r2SCAN's bands fitted to HSE06's (with spin-orbit coupling) gives tetragonal ordered Cd0.5Zn0.5GeAs2 (I-4) a band gap of the bands used, in HSE06 with spin-orbit coupling of 0.66 eV.

PBEsol predicts that tetragonal NaNiGa2Al4 intermetallic (P4/mmm) has a net moment of 0.00 μB per atom.

r2SCAN predicts that YIn5N6 (P3m1) has a density of 6.64 g/cm³ and a cohesive energy of 4.10 eV/atom.

r2SCAN gives trigonal lithium magnesium titanium fluoride (LiMgTiF6) (P312) a calculated band gap of 0.91 eV.

r2SCAN predicts that tetragonal N11NaSi6Th2 (P4bm) has a shear modulus of 91 GPa and a Young's modulus of 226 GPa.

r2SCAN predicts that trigonal F6Hg3SnTe2 (P-3m1) has a quadrupole splitting of ¹¹⁹Sn of 0.24 mm/s.

Meep, on r2SCAN+rVV10 with the gap of HSE06 gives tetragonal lithium magnesium tin telluride (Li2MgSnTe4) (I-4) a wire-grid extinction ratio at 248 nm of 49.5 dB and a wire-grid transmittance at 248 nm of 39 %.

HSE06 predicts that rhombohedral ordered In0.5Ga0.5S (R3m) has a volume of 27.0 Å³ per atom.

r2SCAN+U gives triclinic aluminum chromium oxide (Al19CrO30) (P1) (remark: the magnetic order is undecided) a net moment of 0.06 μB per atom.

r2SCAN+rVV10 gives Ti2O3(TeO3) (P1) a density of 4.64 g/cm³ and a cohesive energy of 5.87 eV/atom.

r2SCAN gives the (100) facet of tetragonal lithium vanadium nitride (LiVN2) (I-42d) a surface energy of 1.67 J/m².

r2SCAN predicts that orthorhombic calcium platinum oxide (CaPt3O6) (Immm) has a share of the positive part of the expansion at 300 K that modes with a negative Grüneisen parameter cancel, by r2SCAN of 0.00 % and a mean linear thermal expansion at 300 K in the full quasi-harmonic approximation by r2SCAN of 6.9 10⁻⁶/K.